Simulation summary

Q: What does r2SCAN meta-GGA give for the (010) surface of triclinic PdSeI₂ (P-1, triclinic) (film 12.8 angstroms in thickness)?
A: The work function is 5.69 eV.